{"formula": "the reaction CF2* → CF* + F* on Cu(111)", "xc": "rev-vdW-DF2", "fluorine-carbon distance in the activated complex (bond being broken) [angstrom]": 2.03, "TS imaginary mode frequency with a frozen slab (absolute value) [cm-1]": 294, "net adsorbate charge at the transition state from Bader analysis [e]": -0.81, "zero-point vibrational energy correction to the forward reaction barrier [eV]": -0.05}